DFT results

We ran HISS on an N vacancy near the interface of a SiO2 layer on top of Si3N4 (5.0 Å from interface 2 in a-Si3N4, coordinated by 3 Si) (remark: one site in one model; shallow levels aren't counted) and found that its stable charge state q at E_F = E_V (amorphous Si3N4) is 1 e and its most stable charge state when E_F lies at the CBM of a-Si3N4 is -2 e.